Calculated properties

TS1 structure on the aqueous-phase pathway for Ge–Si scission of Ge(SiH3)(OH)2-SiH3 (a molecular model of SiGe) by the OH⁻ anion, 1 further explicit water, etchant at 1 mol/L, associative path; at this point: Ge-O forms and H transfer by B3LYP-D4/C-PCM → interatomic distance r(Ge-Si) for the bond to the departing group 2.391 Å, imaginary frequency magnitude 667 cm-1, Ge-O distance (forming bond) 2.773 Å, angle between the incoming and leaving groups at the reaction center 75 °
second transition structure for H2O2 oxidation of the Ge-Si bond in water, Ge(SiH3)(OH)2-SiH3 cluster representing SiGe, 6 further explicit waters, etchant at 1 mol/L, multistep oxidation; at this point: H transfer by B3LYP-D4/C-PCM → interatomic distance r(Ge-Si) for the bond to the departing group 2.476 Å, imaginary frequency magnitude 449 cm-1